Computed values

Task: estimate the r²SCAN+D3(BJ) result for a neutral Sb monovacancy (site 1 of 3) in monoclinic BiSb<sub>3</sub>Se<sub>2</sub>Te<sub>4</sub> [#8] (simulation box of 30 atoms).
Answer: calculated widest gap near the Fermi level 0.482 eV and calculated gap between filled and empty levels 0.000 eV

Task: estimate the HSE06 result for the (10-10) hexagonal Ge<sub>3</sub>Si surface [#186] (6.9 Å thick hydrogen-passivated film).
Answer: calculated band gap 1.80 eV

Q: What does PET-MAD-S 1.6+D3(BJ) (machine-learned potential) give for the (11-20) trigonal In<sub>2</sub>AlAsSb<sub>2</sub> surface [#156] (d<sub>slab</sub> = 9.0 Å)?
A: The surface energy is 0.64 J/m².

Q: What does PET-OMAD-S+D3(BJ) (machine-learned potential) give for a two-dimensional crystal of monoclinic In<sub>4</sub>TeSe<sub>2</sub>S [#8] (1L)?
A: The formation energy is -0.29 eV per atom.

Task: estimate the PET-OMat-S+D3(BJ) (machine-learned potential) result for monoclinic Ga<sub>3</sub>AlS<sub>6</sub> [#8].
Answer: volume 18.9 Å³ per atom

Q: What does PBE give for the (0 1 0) monoclinic CaZrCo<sub>4</sub>Si<sub>4</sub> surface [#12] (d<sub>slab</sub> = 5.7 Å)?
A: The density of states within about 0.2 eV of the Fermi level is 0.765 states/eV per atom.

Experiment gives ZnO (P63mc) an electron affinity of 4.2 eV (approximate).
Task: estimate the PBE result for the (1 0 0) body-centered tetragonal ZnO surface (d<sub>slab</sub> = 11.2 Å).
Answer: electron affinity 4.70 eV

Task: estimate the optB88-vdW result for a Ti-for-Zr substitution in hexagonal ZrN [#194] (1 of 18 replaced).
Answer: density of states within about 0.4 eV of the Fermi level 0.288 states/eV per atom